Simulation summary

1. alpha-quartz BeF2 [P3121], +1.5% biaxial strain in the (0001) plane: DFT (PBEsol) strain perpendicular to the (0001) plane -0.233 %
2. Pb2STe [R-3m, rhombohedral]: DFT (PBEsol) computed bandgap 0.41 eV
3. InO3Sc [P6_3/mmc, hexagonal]: MACE-MPA-0 (machine-learned potential) average volume per atom 13.4 Å³/atom
4. Al2O6ScY [P-3m1, trigonal]: MACE-MPA-0+D3(BJ) (machine-learned potential) shear modulus (VRH average) 88.48 GPa, Hill Young's modulus EH 228.3 GPa, elastic constant C11 264.2 GPa, elastic constant C12 130.7 GPa, elastic constant C13 142.9 GPa, elastic constant C33 272.7 GPa